{"compound": "marcasite-type CoSb2", "method": "HSE06 with spin–orbit coupling", "intrinsic carrier density at 300 K [per cm³]": 7.1e+21, "intrinsic carrier density at 600 K [per cm³]": 7.2e+21, "intrinsic carrier density at 900 K [per cm³]": 7.2e+21}
{"compound": "RuAl2", "space_group": "I4/mmm", "method": "r²SCAN with spin–orbit coupling", "remark": "The undoped crystal's own electrons and holes change the coefficient by 10 μV/K or more up to 10¹⁹ per cm³ at 300 K, up to 10²⁰ at 600 K and up to 10²⁰ at 900 K, and the second set's often at heavier doping and lower temperature too. Those values hang on the overlap, and on giving electrons and holes the same relaxation time. HSE06 gives these bands a gap of 0.45 eV", "intrinsic carrier density at 300 K [per cm³]": 4.3e+19, "intrinsic carrier density at 600 K [per cm³]": 1e+20, "intrinsic carrier density at 900 K [per cm³]": 2e+20}
{"compound": "Sn3S4", "space_group": "C2/m", "method": "r²SCAN with spin–orbit coupling", "remark": "The undoped crystal's own electrons and holes change the coefficient by 10 μV/K or more up to 10¹⁸ per cm³ at 600 K and up to 10¹⁹ at 900 K, and the second set's often at heavier doping and lower temperature too. Those values, of which some even have their sign reversed, hang on the gap, and on giving electrons and holes the same relaxation time. r2SCAN usually makes a gap too narrow. HSE06 gives these bands a gap of 0.73 eV", "intrinsic carrier density at 300 K [per cm³]": 8.4e+14, "intrinsic carrier density at 600 K [per cm³]": 2.6e+17, "intrinsic carrier density at 900 K [per cm³]": 3.1e+18}
{"compound": "In2Te2S", "space_group": "C2/m", "method": "r²SCAN with spin–orbit coupling", "intrinsic carrier density at 900 K [per cm³]": 1.7e+16}
{"compound": "CsSb2S4", "space_group": "P-1", "method": "r²SCAN with spin–orbit coupling", "intrinsic carrier density at 900 K [per cm³]": 1.8e+16}
{"compound": "CaB6", "space_group": "Pm-3m", "method": "r²SCAN with spin–orbit coupling", "remark": "The undoped crystal's own electrons and holes change the coefficient by 10 μV/K or more up to 10²⁰ per cm³ at 300 K, up to 10²⁰ at 600 K and up to 10²⁰ at 900 K, and the second set's often at heavier doping and lower temperature too. Those values hang on the overlap, and on giving electrons and holes the same relaxation time. r2SCAN can close a real gap. HSE06 gives these bands a gap of 0.37 eV", "intrinsic carrier density at 300 K [per cm³]": 2.7e+19, "intrinsic carrier density at 600 K [per cm³]": 5.6e+19, "intrinsic carrier density at 900 K [per cm³]": 9.6e+19}
{"compound": "KPd2O3", "space_group": "R-3m", "method": "r²SCAN with spin–orbit coupling", "remark": "The undoped crystal's own electrons and holes change the coefficient by 10 μV/K or more up to 10¹⁹ per cm³ at 600 K and up to 10²⁰ at 900 K, and the second set's often at heavier doping and lower temperature too. Those values hang on the gap, and on giving electrons and holes the same relaxation time. r2SCAN usually makes a gap too narrow. HSE06 gives these bands a gap of 1.71 eV", "intrinsic carrier density at 300 K [per cm³]": 1.2e+16, "intrinsic carrier density at 600 K [per cm³]": 5.3e+18, "intrinsic carrier density at 900 K [per cm³]": 5.1e+19}
{"compound": "cubic LaH3", "method": "HSE06 with spin–orbit coupling", "intrinsic carrier density at 300 K [per cm³]": 2.2e+17, "intrinsic carrier density at 600 K [per cm³]": 4.9e+18, "intrinsic carrier density at 900 K [per cm³]": 1.8e+19}
{"compound": "Sr5P4", "space_group": "Cmce", "method": "r²SCAN with spin–orbit coupling", "remark": "The undoped crystal's own electrons and holes change the coefficient by 10 μV/K or more up to 10¹⁸ per cm³ at 900 K, and the second set's often at heavier doping and lower temperature too. Those values hang on the gap, and on giving electrons and holes the same relaxation time. r2SCAN usually makes a gap too narrow. HSE06 gives these bands a gap of 1.49 eV", "intrinsic carrier density at 600 K [per cm³]": 1.2e+16, "intrinsic carrier density at 900 K [per cm³]": 6.2e+17}
{"compound": "Tl3BSe3", "space_group": "P21/m", "method": "HSE06 with spin–orbit coupling", "intrinsic carrier density at 600 K [per cm³]": 1.3e+15, "intrinsic carrier density at 900 K [per cm³]": 9.5e+16}
{"compound": "CaAl2Ge2", "space_group": "P-3m1", "method": "r²SCAN with spin–orbit coupling", "remark": "The undoped crystal's own electrons and holes change the coefficient by 10 μV/K or more up to 10²⁰ per cm³ at 300 K, up to 10²⁰ at 600 K and up to 10²⁰ at 900 K, and the second set's often at heavier doping and lower temperature too. Those values, of which some even have their sign reversed, hang on the overlap, and on giving electrons and holes the same relaxation time. r2SCAN can close a real gap. HSE06 gives these bands no gap", "intrinsic carrier density at 300 K [per cm³]": 9.1e+19, "intrinsic carrier density at 600 K [per cm³]": 1.2e+20, "intrinsic carrier density at 900 K [per cm³]": 1.7e+20}
{"compound": "TiP-type HfAs", "space_group": "P6_3/mmc", "method": "HSE06 with spin–orbit coupling", "intrinsic carrier density at 300 K [per cm³]": 6.5e+20, "intrinsic carrier density at 600 K [per cm³]": 7.5e+20, "intrinsic carrier density at 900 K [per cm³]": 8.9e+20}
{"compound": "AgZnInSe3", "space_group": "Cm", "method": "r²SCAN with spin–orbit coupling", "remark": "The undoped crystal's own electrons and holes change the coefficient by 10 μV/K or more up to 10¹⁹ per cm³ at 600 K and up to 10¹⁹ at 900 K, and the second set's often at heavier doping and lower temperature too. Those values, of which some even have their sign reversed, hang on the gap, and on giving electrons and holes the same relaxation time. r2SCAN usually makes a gap too narrow. HSE06 gives these bands a gap of 0.93 eV", "intrinsic carrier density at 300 K [per cm³]": 2.9e+15, "intrinsic carrier density at 600 K [per cm³]": 3.9e+17, "intrinsic carrier density at 900 K [per cm³]": 2.6e+18}
{"compound": "GaSiTe", "space_group": "R-3m", "method": "HSE06 with spin–orbit coupling", "intrinsic carrier density at 600 K [per cm³]": 9.9e+14, "intrinsic carrier density at 900 K [per cm³]": 6.7e+16}
{"compound": "BaSb2", "space_group": "P21/m", "method": "r²SCAN with spin–orbit coupling", "remark": "The undoped crystal's own electrons and holes change the coefficient by 10 μV/K or more up to 10²⁰ per cm³ at 300 K, up to 10²⁰ at 600 K and up to 10²⁰ at 900 K, and the second set's often at heavier doping and lower temperature too. Those values, of which some even have their sign reversed, hang on the overlap, and on giving electrons and holes the same relaxation time. r2SCAN can close a real gap. HSE06 gives these bands no gap", "intrinsic carrier density at 300 K [per cm³]": 5.6e+19, "intrinsic carrier density at 600 K [per cm³]": 9.5e+19, "intrinsic carrier density at 900 K [per cm³]": 1.6e+20}
{"compound": "L21 Fe2VAl", "method": "r²SCAN with spin–orbit coupling", "remark": "The undoped crystal's own electrons and holes change the coefficient by 10 μV/K or more up to 10¹⁹ per cm³ at 300 K, up to 10²⁰ at 600 K and up to 10²⁰ at 900 K, and the second set's often at heavier doping and lower temperature too. Those values, of which some even have their sign reversed, hang on the gap, and on giving electrons and holes the same relaxation time", "intrinsic carrier density at 300 K [per cm³]": 1.8e+18, "intrinsic carrier density at 600 K [per cm³]": 2.3e+19, "intrinsic carrier density at 900 K [per cm³]": 8e+19}
{"compound": "In2GeTe", "space_group": "I-42d", "method": "r²SCAN with spin–orbit coupling", "remark": "The undoped crystal's own electrons and holes change the coefficient by 10 μV/K or more up to 10¹⁸ per cm³ at 300 K, up to 10¹⁹ at 600 K and up to 10¹⁹ at 900 K, and the second set's often at heavier doping and lower temperature too. Those values, of which some even have their sign reversed, hang on the gap, and on giving electrons and holes the same relaxation time. r2SCAN usually makes a gap too narrow. HSE06 gives these bands a gap of 0.36 eV", "intrinsic carrier density at 300 K [per cm³]": 6.8e+16, "intrinsic carrier density at 600 K [per cm³]": 7.3e+17, "intrinsic carrier density at 900 K [per cm³]": 2.5e+18}
{"compound": "CaBi2", "space_group": "Cmcm", "method": "r²SCAN with spin–orbit coupling", "remark": "The undoped crystal's own electrons and holes change the coefficient by 10 μV/K or more up to 10²¹ per cm³ at 300 K, up to 10²¹ at 600 K and up to 10²¹ at 900 K, and the second set's often at heavier doping and lower temperature too. Those values, of which some even have their sign reversed, hang on the overlap, and on giving electrons and holes the same relaxation time. r2SCAN can close a real gap", "intrinsic carrier density at 300 K [per cm³]": 1.1e+21, "intrinsic carrier density at 600 K [per cm³]": 1.1e+21, "intrinsic carrier density at 900 K [per cm³]": 1.2e+21}
{"compound": "CdZn3Se4", "space_group": "Amm2", "method": "r²SCAN with spin–orbit coupling", "intrinsic carrier density at 900 K [per cm³]": 3.3e+15}
{"compound": "HoPtBi", "space_group": "F-43m", "method": "DFT-HSE06", "intrinsic carrier density at 300 K [per cm³]": 3.4e+18, "intrinsic carrier density at 600 K [per cm³]": 1.2e+19, "intrinsic carrier density at 900 K [per cm³]": 2.5e+19}
{"compound": "příbramite (CuSbSe2)", "method": "HSE06 with spin–orbit coupling", "intrinsic carrier density at 600 K [per cm³]": 3.3e+15, "intrinsic carrier density at 900 K [per cm³]": 2.6e+17}
{"compound": "K2Se3", "space_group": "Cmc21", "method": "r²SCAN with spin–orbit coupling", "remark": "The undoped crystal's own electrons and holes change the coefficient by 10 μV/K or more up to 10¹⁹ per cm³ at 900 K, and the second set's often at heavier doping and lower temperature too. Those values, of which some even have their sign reversed, hang on the gap, and on giving electrons and holes the same relaxation time. r2SCAN usually makes a gap too narrow. HSE06 gives these bands a gap of 1.49 eV", "intrinsic carrier density at 600 K [per cm³]": 2.3e+16, "intrinsic carrier density at 900 K [per cm³]": 9.2e+17}
{"compound": "3C-SiC", "space_group": "F-43m", "method": "r²SCAN with spin–orbit coupling", "intrinsic carrier density at 900 K [per cm³]": 3.6e+15}
{"compound": "kesterite Cu2ZnSnSe4", "space_group": "I-4", "method": "r²SCAN with spin–orbit coupling", "remark": "The undoped crystal's own electrons and holes change the coefficient by 10 μV/K or more up to 10¹⁹ per cm³ at 300 K, up to 10²⁰ at 600 K and up to 10²⁰ at 900 K, and the second set's often at heavier doping and lower temperature too. Those values, of which some even have their sign reversed, hang on the gap, and on giving electrons and holes the same relaxation time. r2SCAN usually makes a gap too narrow. HSE06 gives these bands a gap of 0.75 eV", "intrinsic carrier density at 300 K [per cm³]": 4.8e+17, "intrinsic carrier density at 600 K [per cm³]": 3.7e+18, "intrinsic carrier density at 900 K [per cm³]": 1.5e+19}